Calculated properties

Q: What does r2SCAN, intrinsic part, bands filled at 300 K give for TiPd₂Al₃ (P4/mmm, tetragonal)?
A: The σ_SH (r2SCAN, spin ∥ spin current) is 23 ħ/e S/cm and the spin-Hall conductivity (SHC) at the r²SCAN level is 49 ħ/e S/cm.

Task: estimate the r2SCAN, intrinsic part, bands filled at 300 K result for Hf₂Sb₃Te (Cm, monoclinic).
Answer: σ_SH (r2SCAN, spin ∥ spin current) 180 ħ/e S/cm and spin-Hall conductivity (SHC) at the r²SCAN level -31 ħ/e S/cm

Task: estimate the r2SCAN, intrinsic part, bands filled at 300 K result for YZnSn (P63/mmc).
Answer: σ_SH (r2SCAN, spin ∥ spin current) 41 ħ/e S/cm and spin-Hall conductivity (SHC) at the r²SCAN level -81 ħ/e S/cm

Task: estimate the r2SCAN, intrinsic part, bands filled at 300 K result for Sb3O3Se (R-3).
Answer: σ_SH (r2SCAN, spin ∥ spin current) 121 ħ/e S/cm and spin-Hall conductivity (SHC) at the r²SCAN level 30 ħ/e S/cm

Q: What does r2SCAN, intrinsic part, bands filled at 300 K give for Sr₅Si₇ (P-62m, hexagonal)?
A: The σ_SH (r2SCAN, spin ∥ spin current) is 13 ħ/e S/cm and the spin-Hall conductivity (SHC) at the r²SCAN level is 7 ħ/e S/cm.

Q: What does r2SCAN, intrinsic part, bands filled at 300 K give for Mo2Be (I4/mcm)?
A: The σ_SH (r2SCAN, spin ∥ spin current) is 280 ħ/e S/cm and the spin-Hall conductivity (SHC) at the r²SCAN level is -832 ħ/e S/cm.

Q: What does r2SCAN, intrinsic part, bands filled at 300 K give for KPtAg (Imma, orthorhombic)?
A: The σ_SH (r2SCAN, spin ∥ spin current) is 64 ħ/e S/cm and the spin-Hall conductivity (SHC) at the r²SCAN level is 75 ħ/e S/cm.

Task: estimate the r2SCAN, intrinsic part, bands filled at 300 K result for MgZr₄N₅ (I4/m, tetragonal).
Answer: σ_SH (r2SCAN, spin ∥ spin current) 10 ħ/e S/cm and spin-Hall conductivity (SHC) at the r²SCAN level -9 ħ/e S/cm

Task: estimate the r2SCAN, intrinsic part, bands filled at 300 K result for Ag₃Au₂Sn (Fddd, orthorhombic).
Answer: σ_SH (r2SCAN, spin ∥ spin current) 109 ħ/e S/cm and spin-Hall conductivity (SHC) at the r²SCAN level 220 ħ/e S/cm

Q: What does r2SCAN, intrinsic part, bands filled at 300 K give for Ta₃C₂ (Immm, orthorhombic)?
A: The σ_SH (r2SCAN, spin ∥ spin current) is 148 ħ/e S/cm and the spin-Hall conductivity (SHC) at the r²SCAN level is -769 ħ/e S/cm.

Q: What does r2SCAN, intrinsic part, bands filled at 300 K give for Y₂Ru₅Ga₉ (I4/mmm, tetragonal)?
A: The σ_SH (r2SCAN, spin ∥ spin current) is 11 ħ/e S/cm and the spin-Hall conductivity (SHC) at the r²SCAN level is 22 ħ/e S/cm.

Task: estimate the r2SCAN, intrinsic part, bands filled at 300 K result for La₃HfBi₅ (P6₃/mcm, hexagonal).
Answer: σ_SH (r2SCAN, spin ∥ spin current) 192 ħ/e S/cm and spin-Hall conductivity (SHC) at the r²SCAN level 169 ħ/e S/cm